Simulation summary

Crystal, Functional, Result
P63/mmc Ru(10-10) on Pm-3m SrTiO3(100), r2SCAN+rVV10, shortest film–substrate distance 2.05 Å; interface dipole potential step ΔV 0.33 eV
monoclinic ZrTe3(001)/orthorhombic CaTiO3(010) junction, r2SCAN+rVV10, shortest film–substrate distance 3.37 Å